DFT results

first intermediate in the cleavage of the Ge–Sn bond of the GeSn cluster model Ge(OH)3-SnH3 by HF2⁻ in water, 3 further explicit waters, etchant at 1 mol/L, associative path; at this point: adduct by B3LYP-D4/C-PCM -> r(Ge–Sn_leaving) 2.617 angstrom, d(Ge–F) of the new bond 1.954 angstrom, angle between the newly formed bond and the leaving-group bond 90 deg
second activated complex formed when an aqueous HF2⁻ ion cleaves the germanium–tin bond of the GeSn model compound GeH2(OH)-SnH3, 3 further explicit waters, etchant at 1 mol/L, direct path with no adduct; at this point: Ge-F forms and H transfer by B3LYP-D4/C-PCM -> r(Ge–Sn_leaving) 4.989 angstrom, imaginary frequency magnitude 135 1/cm, r(Ge–F, forming) 2.339 angstrom, bond angle between the attacking and departing groups 83 deg
the fourth intermediate in the aqueous cleavage of the Ge-Sn bond of GeF3-SnH3 (a cluster model of GeSn) by HF, 3 further explicit waters, etchant at 1 mol/L, associative path; at this point: with the bond broken and a new group on the center by B3LYP-D4/C-PCM -> r(Ge–Sn_leaving) 5.550 angstrom, d(Ge–O) of the new bond 1.792 angstrom, angle between the newly formed bond and the leaving-group bond 52 deg
second transition state of F⁻ attack on the GeSn model cluster GeH2(OH)-SnH3 in aqueous solution (Ge–Sn cleavage pathway), 3 further explicit waters, etchant at 1 mol/L, direct path with no adduct; at this point: Ge-O forms and H transfer by B3LYP-D4/C-PCM -> r(Ge–Sn_leaving) 4.589 angstrom, imaginary frequency magnitude 1216 1/cm, r(Ge–O, forming) 2.084 angstrom, bond angle between the attacking and departing groups 40 deg